BaO6Br2(110) (C2/c), 12.3 Å film
functional: optPBE-vdW
CBM depth below vacuum: 2.6 eV

In3GaN2As2 (Cm), (010) surface, 5.7 Å film
functional: hybrid DFT (HSE06)
CBM depth below vacuum: 4.2 eV

ZrHgS2 (C2/c), (100) surface, 12.4 Å film
functional: DFT (r2SCAN)
remark: doubtful
CBM depth below vacuum: 5.1 eV

WSTe (Pm), freestanding sheet, 2 layers
functional: mTASK
CBM depth below vacuum: 3.4 eV

Mn2GeBr6 (C2/m), sheet, 2 layers
functional: hybrid DFT (HSE06)
CBM depth below vacuum: 3.1 eV

PtSSe (R-3m), freestanding sheet, 1 layer
functional: rVV10
remark: doubtful
CBM depth below vacuum: 4.3 eV

SrTiN2 (P4/nmm), (100) surface, 9.6 Å film
functional: HSE12+SOC
CBM depth below vacuum: 1.3 eV

SrIn2SnO6, (11-20) slab, about 11 Å thick (on the ordered crystal's own axes), with Se for the outermost O
functional: hybrid DFT (HSE06)
CBM depth below vacuum: 4.3 eV